[HSE06] orthorhombic Pb15CdZr16O48 (space group No. 44): formation energy = -2.53 eV per atom
[r2SCAN] hexagonal LaPdHg (space group No. 189): magnetic moment = 0.00 μB per atom
[the study of a defect (r2SCAN+rVV10, against HSE06's band edges, with one trapped carrier's self-interaction removed)] rhombohedral ordered Mg0.8Zn0.2Se (space group No. 160), Na atom occupying a Zn lattice site (Na_Zn): defect's formation energy in mid-gap, under the growth that favours it = 0.33 eV
[r2SCAN+rVV10] (1-11)-oriented triclinic ZnSnF4 surface (space group No. 2): surface energy = 0.47 J/m²
[r2SCAN+rVV10] cubic carbon dioxide (CO2) (space group No. 205), (110) surface plane: surface energy = 0.15 J/m²
[r2SCAN] Sc32GeSb31 (space group Im-3m): magnetic moment = 0.00 μB per atom
[r2SCAN+rVV10] Ti2Re (space group P-3m1): density = 10.09 g/cm³, energy above competing phases = 2 meV/atom, cohesive energy = 6.28 eV/atom, states at Fermi level = 0.84 per eV per atom
[r2SCAN+rVV10] orthorhombic BiBr2F (space group No. 71): shear modulus = 14 GPa, Young's modulus = 34 GPa